crystal & space group & functional & L* value & a* & b* coordinate in CIELAB colour space & CIELAB chroma \\
\hline
monoclinic ZrTa$_{5}$C$_{5}$ & C2/m & r2SCAN & 76 & -2 & 3 & 3 \\
rhombohedral Sc$_{4}$NiPd$_{2}$Ag & R-3m & r2SCAN & 69 & 6 & 14 & 15 \\
In3GaTe4 & I-42m & r²SCAN+rVV10 & 73 & -1 & -6 & 6 \\
W$_{2}$Ni$_{3}$Si Laves phase & - & r2SCAN & 79 & 0.00 & 3 & 3 \\
tetragonal CaScPt$_{2}$Zn & I-4m2 & r2SCAN & 70 & -2 & -1 & 2 \\
monoclinic Ag$_{2}$GeSbTe$_{4}$ & P2/m & r²SCAN+rVV10 & 84 & -2 & -6 & 7 \\
rhombohedral SrPdGe$_{2}$ & R-3m & r2SCAN & 73 & 1 & 4 & 4 \\
tetragonal Sc$_{2}$TaNbGe$_{2}$ & P-4m2 & r2SCAN & 76 & 2 & 0.00 & 2 \\
rhombohedral Hf$_{2}$SnP & R3m & r2SCAN & 75 & 1 & 0.00 & 1 \\
orthorhombic Sr$_{2}$PdAs$_{3}$ & Fmmm & r²SCAN+rVV10 & 70 & -4 & -3 & 5 \\
cubic NiRh$_{5}$S$_{8}$ & F-43m & r2SCAN & 74 & -1 & -2 & 2 \\
monoclinic ordered YTe$_{0.2}$Se$_{0.8}$ & C2/m & r²SCAN+rVV10 & 75 & 4 & 44 & 44 \\